First-principles data

Within r²SCAN with a full core hole, a random O atom in a-InGaZnO (In:Ga:Zn = 2:1:2) (pristine structure) (remark: such values missed their lab check; a learned potential made the glass) is found to have a ⟨E_onset⟩ of the O K edge (mean of 56 sites, σ_abs = 0.25 Mb, broadening 1 eV, aligned to exp. ZnO peak) of 531.96 eV, a min E_onset of the O K edge (56 sites, σ_abs = 0.25 Mb, broadening 1 eV, aligned to exp. ZnO peak) of 530.97 eV, a highest site-resolved O K-edge NEXAFS onset (56 sites, threshold of 0.25 Mb, spectra broadened by 1 eV and calibrated to the experimental peak of ZnO) of 533.01 eV, a variability (1 SD) of the O K-edge absorption threshold across 56 sites of 0.51 eV and a site-averaged oxygen K-edge X-ray absorption onset for the 5 atoms bound to 2 gallium and 1 zinc (taken at 0.25 Mb after 1 eV broadening and calibration to the experimental peak of ZnO) of 532.60 eV.

The band of the O-H stretch of hydrogen-bonded OH bonded to Hf and Si (one mode per cell) at the reacting site after the step O-H* + HfCl4 → O-HfCl3* + HCl on alpha-quartz SiO2(0001) carrying 9.7 geminal silanols per square nanometre (lateral cell size 1.4 nm²) was studied in rev-vdW-DF2 (remark: not checked against measurements; the product may have lower forms), where its IR intensity per cell with the field normal to the surface equals 21 km/mol.

CH3C on Al-terminated ZrAl3(110) with the ZrAl₃-type (D0₂₃) structure was studied in rev-vdW-DF2, where its adsorbate net charge from Bader charge analysis equals -1.79 e, its adsorbate-induced work function change, one adsorbate per 1.47 nm² equals -0.03 eV and its largest harmonic frequency of the adsorbed species equals 2952 cm⁻¹.

Within r²SCAN+rVV10, the reaction Si-F + H2S → Si-SH + HF of one molecule with one Si-F bond in fluorosilicate glass (SiOF) with 7% F (modelled as Si36F8O68) (at one 1.58 Å bond picked for a low transition state, with the attacked Si bonded to 1 F and 3 O, and the leaving F to 1 Si, in the product) (remark: the glass is a bond-switching model) is found to have an interatomic distance from the attacked Si center to the S of the reacting molecule of 2.11 Å.

Within r²SCAN+rVV10, the band of the bend of OH bonded to two La (mixed with the bend of OH bonded to three La; the 3rd highest in wavenumber of 3 such; one mode per cell) at the reacting site before the step O-H* + MoO2Cl2 → O-MoO2Cl* + HCl on hydroxyl-terminated hexagonal La2O3(0001) with a surface OH density of 10.0 nm⁻² (lateral cell size 1.2 nm²) (remark: not checked against measurements; one of several forms of this termination) is found to have an IR intensity per cell with the field normal to the surface of 14 km/mol.

An ordered monolayer of the carboxylic acid C9H18O2 (R-COOH → RCOO* + ½ H2, R = octyl) on clean Al(111) (areal density 3.63 nm⁻², 1-molecule supercell) was studied in r²SCAN+rVV10 on rev-vdW-DF2 geometries (remark: not checked against measurements), where its work function of the surface without the monolayer equals 4.17 eV.

Interstitial O in HfO2 (Pca21) (net spin 1 μB at charge +1 and 0 μB at charge 0) was studied in DD-r²SCAN (remark: one charge is never the lowest (negative U); the carrier changes its orbital on the way; such barriers missed their lab check, and real ones can be far lower), where its Marcus hole-capture barrier, q = 0 equals 0.00 eV.

zinc blende AlN with Be on 12.5% of the cation sites and Ge on 12.5% of the cation sites (stress-free, one quasi-random Al36Be6Ge6N48 cell) was studied in r2SCAN meta-GGA (remark: not checked against measurements), where its energy relative to the wurtzite phase equals 5.4 meV per formula unit.